Calculated properties

At the LDA level, H4NF phase I (+1% biaxial strain in the (0001) plane) shows a softest optical mode frequency at q = 0 (negative if unstable) of 58.68 cm⁻¹, a mean electronic dielectric constant ε∞ of 1.840, an isotropically averaged refractive index n(λ → ∞) of 1.357 and a birefringence n∥ − n⊥ relative to the optic axis of 0.001. Experiment gives unstrained H4NF (solid, P63mc) a refractive index of 1.315 (at 589 nm).